With DFT (PBEsol), we obtain for a (11-20)-oriented surface of trigonal Zn3SSeTe (P3m1, trigonal) (8.1 Å thick layer) an E_vac − E_CBM of 3.66 eV.
Calculations on orthorhombic In2AlNAs2 (Imm2, orthorhombic) with DFT (PBEsol) yield an average DOS within approximately ±0.4 eV of the Fermi level of 0.095 states/eV per atom.
With DFT (PBEsol), we obtain for a (010)-oriented surface of monoclinic Ge5C3 (Cm, monoclinic) (5.0 Å thick layer) an E_vac − E_CBM of 4.15 eV.
With LAK, we obtain for an ultrathin sheet of iron phosphorus trisulfide a largest on-site spin moment of 3.514 μB.
Calculations on the (11-20) surface of LuScPt2Bi2 (R3m) (4.7 Å film) with PET-OMAD-S (machine-learned potential) yield a surface energy of 1.05 J m-2.
With r2SCAN+D3(BJ), we obtain for monoclinic HfSnTe2S2 (P2/m, monoclinic) a V/N of 27.9 Å^3/atom.
With DFT (PBE), we obtain for a neutral vacancy on the ruthenium sublattice (V_Ru) in rhombohedral RuRh (R-3m, rhombohedral) (32-atom simulation cell) an average DOS within approximately ±0.4 eV of the Fermi level of 1.195 states/eV per atom.
Calculations on a (0001)-oriented surface of dhcp aluminum (4.7 Å thick layer) with DFT-LDA (remark: doubtful: it includes the strain energy of another functional's geometry) yield a surface energy of 0.92 J m-2. Experimentally, Al (Fm-3m) has a mean surface energy of 0.98 J/m².
With MACE-MPA-0 (machine-learned potential), we obtain for triclinic SnSiGeO6 (P1, triclinic) an E_form of -2.08 eV per atom.
Calculations on the (001) surface of theta-Al2O3 (C2/m) (21.9 Å film) with PBE0@PBE yield a VBM depth below vacuum of 8.34 eV.
Calculations on an oxygen substitutional on fluorine (O_F) in cubic KNaGeF6 (F-43m, cubic) (with 16.7% oxygen) with PBE+D3(BJ) yield a calculated widest DOS gap near the Fermi level EF of 3.476 eV and a calculated HOMO-LUMO energy gap ΔEHL of 0.787 eV.
Calculations on a sheet of BiSbSTe2 (R3m) (1 layer) with PBE+D3(BJ) yield a cleavage energy of 0.61 J m-2.